Computed values

| Formula | Symmetry | Case | Theory | Isotropic ¹⁷O hyperfine coupling a [MHz] | Axial ¹⁷O hyperfine coupling b (A∥ = a + 2b) [MHz] | Quadrupole coupling eQVzz/h of ¹⁷O [MHz] | Net spin on the atom (in its Voronoi cell) [electrons] |
|---|---|---|---|---|---|---|---|
| monoclinic HfO2 | P21/c | Si on Hf's site next to interstitial O, charge +1, spin 1/2, about C1 symmetry, nucleus: O with 3 Hf at 2.04 to 2.10 Å, 2.51 Å from the atom with the most spin | DD-PBE0 on HSE06 geometries | -2.83 | -4.14 | 2.44 | 0.021 |